| compound | space group | case | functional | remark | net spin on the atom (in its Voronoi cell) [electrons] |
|---|---|---|---|---|---|
| alpha-quartz SiO2 | P3221 | S on O's site next to Zr on Si's site, charge -1, spin 1/2, about C1 symmetry, nucleus: Si with 3 O at 1.63 Å and 1 S at 2.02 Å, 3.37 Å from the atom with the most spin | PBEsol on HSE06 geometries | - | 0.055 |
| monoclinic HfO2 | P21/c | Sr on Hf's site next to Zr on Hf's site, charge -1, spin 1/2, about C1 symmetry, nucleus: Hf with 7 O at 2.02 to 2.42 Å, 2.03 Å from the atom with the most spin | PBEsol on HSE06 geometries | - | -0.011 |
| baddeleyite (ZrO2) | - | Si(Zr)–Ta(Zr) center, charge 0, spin 1/2, about C1 symmetry, nucleus: Zr with 7 O at 2.04 to 2.28 Å, 3.47 Å from the atom with the most spin | PBEsol on HSE06 geometries | this charge is never the stable one | 0.015 |
| GaP | - | V(Ga)–H(i) center, charge 0, spin 1, about C3v symmetry, nucleus: P with 4 Ga at 2.36 to 2.37 Å, 3.9 Å from the atom with the most spin, mean of 3 alike | DD-PBE0 on HSE06 geometries | - | 0.032 |